Within r2SCAN meta-GGA, an O atom (bonded to 2 In and 1 Ga; 2.26 Å from the defect) at an O vacancy holding two H (charge +2; as one H on metal and a hydroxyl; the missing O was bonded to 1 In, 1 Ga and 2 Zn; nearest metals Ga at 1.8 Å, In at 2.1 Å, Zn at 2.4 Å, Zn at 2.5 Å and In at 3.5 Å) in InGaZnO4 (amorphous, quench rate = 270 K/ps) (remark: not checked against measurements; a learned potential made the glass; without the cell's charged background, about 0.2 eV higher per unit of positive charge; with the core hole its sign may differ) is found to have an initial-state ΔBE(O 1s) vs. the O mean in the defect-free film of 0.06 eV and an initial-state O 1s core-level binding energy shift relative to the same atom in the defect-free structure of 0.16 eV. Within HSE06 ΔSCF on r²SCAN+rVV10 geometries, a Hf atom (bonded to 4 F, and to 2 O of the surface) of intact adsorbed HfF4 on amorphous SiO2 with 4.1 Si-CH3 per nm² (coverage 0.69 per nm²) (remark: not checked against measurements; one small patch, and a learned potential made the glass; less sure for a transition metal in a compound) is found to have a Hf 4f7/2 core-level shift with respect to Hf bound to 4 F atoms in gaseous HfF4 of -2.86 eV. Within DFT (PBEsol), AgAuZn2 (Fm-3m) (r2SCAN structure) is found to have a product of bulk resistivity and electron mean free path, ρ₀λ, for constant mean free path of 8.49 ×10⁻¹⁶ Ω m². the reaction CO2* → CO* + O* on Al/Rh-terminated RhAl(110) was studied in harmonic transition-state theory on RPBE//rev-vdW-DF2, where its log10 k_b (s⁻¹ per site, unit coverages) at 300 °C equals -1.8 and its reactive sticking coefficient at 300 °C (log10) equals -8.9. Within r²SCAN-D4//ωB97X-D3(BJ), the gas-phase ion-pair formation e⁻ + CuH(vtms) → CuH⁻ + SiMe3(vinyl)⁺ + e⁻ (vtms: vinyltrimethylsilane) (remark: not checked against measurements) is found to have a thermodynamic threshold (T = 0 K) of 9.73 eV. NbCl5 on a (2×2)-O overlayer at hcp hollows on Ru(0001), θ_O = 1/4 ML (molecular adsorbate, areal density 0.99 nm⁻²) was studied in vdW-DF2, where its shortest bond from adsorbate Nb to surface O equals 2.07 Å. A Zn atom (with a share of the trapped electrons; neighbours O at 2.00, 2.03 and 2.24 Å; nearest metal Zn at 2.64 Å; 1.71 Å from the defect) at an O vacancy (charge 0; the missing O was bonded to 1 In and 3 Zn; nearest metals Zn at 1.5 Å, Zn at 1.7 Å, Zn at 1.7 Å, Zn at 2.7 Å and In at 3.0 Å) in a-In-Zn-O (cation ratio In:Zn = 1:1) was studied in HSE06 ΔSCF on r²SCAN geometries (remark: not checked against measurements; a learned potential made the glass; it may ionize in a larger cell; includes a lasting rearrangement of the glass), where its Zn 2p BE shift vs. mean Zn BE of the defect-free film equals -0.21 eV. Within r2SCAN meta-GGA, the Cu vacancy (V_Cu) in Al3Cu2 (P-3m1, no. 164) is found to have a relaxation volume V_rel calculated with a supercell of 180 lattice sites of -5.8 Å3 and a shortest vacancy–Al distance of 2.35 Å. Within r²SCAN-D4//PBE0-D3(BJ), the gas-phase reaction Ru(allyl)2(CO)2 + NH3 → Ru(allyl)(NH2)(CO)2 + propene (remark: not checked against measurements; the saddle lies below the separated products; the barrier from the reactants' complex may be much higher) is found to have a single-step enthalpy barrier at 298 K from separated reactants of 45.2 kJ mol⁻¹. The reaction SiH3Cl(g) → SiH3* + Cl* (dissociative adsorption) at neighbouring atoms of two dimers in one row (bare Si and bare Si) on otherwise H-terminated Si(001)-(2×1) (periodic surface cell, 2.36 nm²) was studied in r²SCAN+rVV10, where its ΔZPE‡ (transition state minus adsorbed state) equals -0.02 eV, its zero-point energy correction to the transition-state energy relative to the separated reactants equals 0.00 eV, its zero-point energy correction to the adsorption energy before reaction equals 0.02 eV and its ΔZPE of reaction (separated reactants → product) equals 0.02 eV. the loss of one H atom from adsorbed CH3C(CH2)OH to the Ir(111) surface, leaving CH3C(CH)OH* and H* was studied in RPBE//rev-vdW-DF2, where its forward activation barrier from the adsorbed reactant equals 0.59 eV and its TS energy vs. gas-phase reactant equals 0.29 eV. Within r²SCAN+rVV10, a ferroelectric Pca2_1 Hf0.5Zr0.5O2(001) film sandwiched between W(110) electrodes under short-circuit conditions (8 cation planes thick, ordered alloy, bcc W strained to fit the film, abrupt single-domain model, polarization counted from cubic fluorite, with 1 O removed for each outermost cation at its top interface, polarized away from the top interface) (remark: not checked against measurements; includes any change in the interface's reconstruction) is found to have an O extraction energy from the stoichiometric interface (μ_O from O2 at 0 K, no correction applied) of 4.51 eV per O removed. A Ga atom (bonded to 4 O; 3.45 Å from the defect) at interstitial H (charge -1; as H on metal; nearest metals Zn at 1.7 Å, In at 1.9 Å, Zn at 2.5 Å, Ga at 3.0 Å and In at 3.1 Å) in amorphous In-Ga-Zn oxide (In:Ga:Zn = 3:1:1) was studied in r2SCAN meta-GGA (remark: such values missed their lab check; a learned potential made the glass; usually not the lowest form at this charge), where its C_Q (e²qQ/h) of ⁷¹Ga equals 15.9 MHz and its quadrupole asymmetry parameter η equals 0.30. Al in place of Hf paired with a vacancy of O at the 180° domain wall on (100) in polar orthorhombic (Pca21) HfO2 (with the tetragonal pattern reversed and the polar layers in register, charge +1, defect at (0, 0, 0) and (-0.25, -0.25, 0.25) of the non-polar parent's cell, 3-fold O site, one defect per 51 Å² of wall) was studied in r²SCAN+rVV10 (remark: not checked against measurements; the wall slides freely from some places; uncorrected for its images' field, which can attract the wall), where its binding energy of the defect to the domain wall, positive for attraction equals 0.747 eV. polar orthorhombic (Pca21) Hf0.5Zr0.5O2 with Lu on 12.5% of the cation sites and Nb on 12.5% of the cation sites (stress-free, one quasi-random Hf12Zr12Lu4Nb4O64 cell, single domain, axis 1 the long one and 3 along the polarization as counted from fluorite) was studied in r²SCAN+rVV10 (remark: not checked against measurements), where its 33 component of the piezoelectric strain tensor d equals -2.4 pm/V, its 31 component of the piezoelectric strain tensor d equals -4.1 pm/V, its 32 component of the piezoelectric strain tensor d equals -2.5 pm/V, its 15 component of the piezoelectric strain tensor d equals -3.5 pm/V, its 24 component of the piezoelectric strain tensor d equals 8.6 pm/V and its effective piezoelectric coefficient d33,f of a clamped film along c equals -4.38 pm/V. Within r²SCAN+rVV10, a polar o-phase (Pca21) ZrO2 (111) film with 3 layers of metal ions and vacuum on both sides (polar axis [001], no adsorbates) (remark: not checked against measurements) is found to have an effective coordination number CN_eff for cation plane 1, starting from the surface with positive polarization charge of 5.5, an effective coordination number CN_eff for cation plane 2, starting from the surface with positive polarization charge of 6.7 and an effective coordination number CN_eff for cation plane 3, starting from the surface with positive polarization charge of 5.7. Within rev-vdW-DF2, the reaction Al(EtCp)Cl2* → Al(EtCp)Cl* + Cl* on Al-terminated RuAl(100) (remark: the saddle has no imaginary mode on a rigid slab) is found to have a TS Al···Cl distance (bond cleavage) of 3.36 Å, a total net Bader charge of the adsorbed species in the TS geometry of -0.66 e and a zero-point vibrational energy correction to the forward reaction barrier of 0.05 eV. An O atom (in C2H6AlO3; bonded to C and O; accepting an H bond from O) of the adsorbed product of the step O-AlMe2* + O3 → O-AlMe(OOOMe)* (earlier: AlMe3 monomer binds at O-H and loses Me as CH4) on hydroxylated α-Al2O3(0001) termination with 15.3 μ-OH/nm² (coverage 0.73 × 10¹⁴ cm⁻²) was studied in PBEsol ΔSCF on r²SCAN+rVV10 geometries (remark: not checked against measurements; the product may have lower forms; less sure, as electrons probably drifted into a level that the hole pulls down), where its O 1s binding energy shift relative to O bonded to O in gas-phase O3 equals -4.15 eV. NMe3 adsorbed on diamond(100)-(2×1), with one H on each dimer atom (molecular adsorbate, areal density 0.99 nm⁻²) was studied in HSE06-D3//r²SCAN+rVV10 (remark: not checked against measurements), where its E_ads (negative for stable adsorption) equals -0.36 eV. the reaction SiH3SiHSiH3* → SiH3SiH* + SiH3* on Si/Ti-terminated C54-TiSi2(131) (axes a < b < c) was studied in harmonic transition-state theory on RPBE//rev-vdW-DF2 (remark: the saddle has no imaginary mode on a rigid slab; the barrier may be too low, as DFT didn't follow the whole path), where its log10 of the forward rate constant in s⁻¹ at 200 °C equals 12.1, its log10 of the forward rate constant in s⁻¹ at 300 °C equals 12.2 and its log10 of the forward rate constant in s⁻¹ at 400 °C equals 12.3. Within HSE06 hybrid DFT, a substitutional Y impurity at the Ge site (Y_Ge) in hexagonal germanium oxide (Δμ_i = 0 for all elements, relative to the elemental phases) (remark: not converged with the cell's size; a hybrid suits this metal reservoir poorly; not checked against measurements) is found to have an E_form at the VBM (q = +3) of -6.55 eV. MoF2(ads) on N-precovered Mo(110) with an N areal density of 8.0 × 10^14 cm⁻² (cell cross-section 1.12 nm^2) was studied in r²SCAN+rVV10//rev-vdW-DF2 (remark: the same calculation in rev-vdW-DF2 missed its lab check on clean surfaces; the surface itself rearranges), where its energy of formation from Mo(s), HF(g) and H2(g) equals -1.95 eV and its shift in adsorption energy vs. the clean surface (positive if weaker) equals 0.18 eV. an adlayer of atomic I on Si-terminated HfSi(210) (axes b < c < a) (1.07 nm² cell) was studied in optB88-vdW//rev-vdW-DF2 (remark: not checked against measurements; at best metastable in rev-vdW-DF2), where its adsorbate formation energy averaged over the layer, 8.4 nm⁻², with the chemical potential set by I2(g) equals -1.22 eV. tantalum substituting for molybdenum next to one hydrogen adatom in free-standing monolayer 2H-MoTe2 was studied in r²SCAN+rVV10 (remark: the same atoms are lower as another defect; a lower bound, as the guest's own compounds aren't counted; not checked against measurements), where its neutral-state formation energy ΔH_f (Mo-rich limit, Ta in equilibrium with bcc Ta and H with H2 gas) equals 0.32 eV and its neutral-state formation energy ΔH_f (Te-rich limit, Ta in equilibrium with bcc Ta and H with H2 gas) equals -0.35 eV.